{"formula": "tetragonal ZrInSn₂", "sg": "P4/mmm", "xc": "LAK", "density of states within about 0.2 eV of the Fermi level [states/eV per atom]": 0.696, "mean Fermi velocity [10⁵ m/s]": 5.975}
{"formula": "CaYPd2", "sg": "P4/mmm", "xc": "SG4", "density of states within about 0.2 eV of the Fermi level [states/eV per atom]": 0.489, "mean Fermi velocity [10⁵ m/s]": 5.927}